{"compound": "cubic Al2IrCr", "space_group": "Fm-3m", "system": "neutral Al monovacancy, 32-atom supercell, referenced to the pure elements", "method": "SevenNet-l3i5 (machine-learned potential)", "E_f [eV]": 2.83}
{"compound": "CoCuAl2", "space_group": "Fm-3m", "system": "neutral Co vacancy, 32-atom cell, from the pure elements", "method": "HSE06", "remark": "doubtful: it includes the strain energy of another functional's geometry", "E_f [eV]": 0.02}
{"compound": "triclinic Al9Cu2Pt4", "space_group": "P-1", "system": "neutral Al antisite on the Cu site, 30-atom supercell, referenced to the pure elements", "method": "vdW-DF-cx", "remark": "doubtful: it includes the strain energy of another functional's geometry", "E_f [eV]": 1.27}
{"compound": "Y4Ag", "space_group": "I4/m", "system": "neutral Ag vacancy, 25-atom cell, Ag-rich", "method": "r2SCAN", "E_f [eV]": 1.40}
{"compound": "2H-NiAgO2", "space_group": "P6_3/mmc", "system": "neutral Ni monovacancy, 32-atom supercell, referenced to the pure elements", "method": "r2SCAN", "remark": "doubtful: the cells may differ in a second way, such as a distortion that only some of them made, so their differences needn't come from the stated change", "E_f [eV]": 4.38}
{"compound": "triclinic V2Zr5C2N5", "space_group": "P1", "system": "neutral N monovacancy (site 5 of 5), 28-atom supercell, referenced to the pure elements", "method": "PBEsol", "remark": "doubtful: the cells may differ in a second way, such as a distortion that only some of them made, so their differences needn't come from the stated change", "E_f [eV]": 3.56}
{"compound": "Ra2PdO3", "space_group": "Immm", "system": "neutral O vacancy (next to 2 Pd), 30-atom cell, from the pure elements", "method": "PBEsol", "E_f [eV]": 2.95}
{"compound": "orthorhombic Pd6MoTi", "space_group": "Pmm2", "system": "neutral Pd monovacancy (site 4 of 4), 32-atom supercell, referenced to the pure elements", "method": "r2SCAN", "E_f [eV]": 2.05}
{"compound": "NaAu3HfTe4", "space_group": "P-43m", "system": "neutral Au vacancy, 36-atom cell, from the pure elements", "method": "GAM", "E_f [eV]": 0.40}
{"compound": "Hf5C3Sn2", "space_group": "C2/m", "system": "neutral Hf vacancy (site 3 of 3), 30-atom cell, from the pure elements", "method": "PET-OMAD-S (machine-learned potential)", "E_f [eV]": 4.70}
{"compound": "tetragonal Ni9TiSc2", "space_group": "P4/mmm", "system": "neutral Ni antisite on the Ti site, 48-atom supercell, referenced to the pure elements", "method": "r2SCAN", "E_f [eV]": 2.38}
{"compound": "tetragonal Pd5VAs", "space_group": "P4/mmm", "system": "neutral Pd monovacancy (12-fold site), 28-atom supercell, referenced to the pure elements", "method": "HSE06", "remark": "doubtful: it includes the strain energy of another functional's geometry", "E_f [eV]": 2.30}
{"compound": "monoclinic Sn3Pb5SSe7", "space_group": "Pm", "system": "neutral interstitial Sn, 32-atom supercell, referenced to the pure elements", "method": "r2SCAN", "E_f [eV]": 2.52}
{"compound": "orthorhombic Ti5Ge3", "space_group": "Fmmm", "system": "neutral H in an interstitial position, 32-atom simulation cell, Ti-rich chemical potentials", "method": "MACE-MPA-0 (machine-learned potential)", "E_f [eV]": -1.10}
{"compound": "trigonal NbTa5C6", "space_group": "P-3m1", "system": "neutral C monovacancy (site 2 of 3), 48-atom supercell, referenced to the pure elements", "method": "HSE06", "remark": "doubtful: it includes the strain energy of another functional's geometry", "E_f [eV]": 0.73}
{"compound": "monoclinic Sn5PbSe6", "space_group": "C2/m", "system": "neutral Ar in an interstitial position, 36-atom supercell, referenced to the pure elements", "method": "r2SCAN-L", "remark": "doubtful: it includes the strain energy of another functional's geometry", "E_f [eV]": 2.56}